compound, space group, system, theory, remark, maximum zone-center phonon frequency (no LO-TO splitting) [cm^-1]
Ru2RhAl, P4/mmm, -, PET-OMat-S (machine-learned potential), without LO-TO splitting, 298
intermetallic MoCo2, "I4_1/amd, tetragonal", -, PET-OMat-S (machine-learned potential), without LO-TO splitting, 249
MgAgAlTe3, Cm, -, PET-MAD-S 1.6 (machine-learned potential), without LO-TO splitting, 327
PdO2F, "C222_1, orthorhombic", -, HSE06, without LO-TO splitting, 1159
TiMo2, Fd-3m, -, PBEsol, without LO-TO splitting, 373
ordered In0.8Ga0.2P0.2Sb0.8, "R3m, rhombohedral", -, PBEsol, without LO-TO splitting, 295
scheelite-type RbReO4, -, +2% equibiaxial strain in (100), PBEsol, without LO-TO splitting, 978
In2B4P3Sb3, "P3m1, trigonal", -, PET-OMAD-S (machine-learned potential), without LO-TO splitting, 745
gallium aluminum indium nitride (Ga4AlInN6), "Cmmm, orthorhombic", uniaxial strain ε = +0.8% along [001], PET-OMat-S (machine-learned potential), without LO-TO splitting, 651
Ca2MgO3, P-3m1, -, PBEsol+D3(BJ), without LO-TO splitting, 576
Sc3CoGaAl2SnGe, "Ima2, orthorhombic", -, PET-OMat-S (machine-learned potential), without LO-TO splitting, 351
Cd3Zn3S2Se4, "P3m1, trigonal", -, PBEsol, without LO-TO splitting, 319
manganese chromium phosphide (MnCrP2), "P6_3/mmc, hexagonal", -, PBEsol, without LO-TO splitting, 443
KUO3, Pm-3m, -, r2SCAN, doubtful; without LO-TO splitting, 442
Li2KICl2, "I-42m, tetragonal", -, PET-MAD-S 1.6 (machine-learned potential), without LO-TO splitting, 385
LuAgMo2O8, P-3m1, -, PBEsol, without LO-TO splitting, 960